DFT results

r²SCAN predicts that triclinic SnTa2MoSe3S3 in P-1 has a formation energy from the elements of -0.92 eV atom⁻¹.
r²SCAN gives cubic ordered CdSe0.25S0.75 in P-43m a formation energy from the elements of -0.79 eV atom⁻¹.
r²SCAN predicts that tetragonal MgTeO4 in I-4 (spin polarization neglected) has a formation energy from the elements of -1.52 eV atom⁻¹.
HSE06+D3 gives monoclinic CuC2H6SeCl in P21/c a formation energy from the elements of -0.24 eV atom⁻¹.
r²SCAN gives monoclinic BeAl4S7 in Cc a formation energy from the elements of -1.24 eV atom⁻¹.
r²SCAN gives monoclinic TiAl5 in P2/m a formation energy from the elements of -0.22 eV atom⁻¹.
r²SCAN predicts that tetragonal Sc2Hf5N8 in I4/mmm has a formation energy from the elements of -1.95 eV atom⁻¹.
r2SCAN+U predicts that orthorhombic SrV2O5 in Pmmn has a formation energy from the elements of -2.81 eV atom⁻¹.
r2SCAN+U predicts that monoclinic NaCuO2 in P21/c has a formation energy from the elements of -1.14 eV atom⁻¹.
r2SCAN+rVV10 predicts that cubic HfOsTe in F-43m has a formation energy from the elements of -0.46 eV atom⁻¹.
HSE06+D3 gives γ-S in P2/c a formation energy from the elements of 0.00 eV atom⁻¹. When S (monoclinic, P21/c) is measured, the formation enthalpy is 0.29 kJ/mol (298 K, relative to rhombic S).
GGA-PBEsol gives hexagonal BaNb6S8 in P-6 a formation energy from the elements of -1.31 eV atom⁻¹.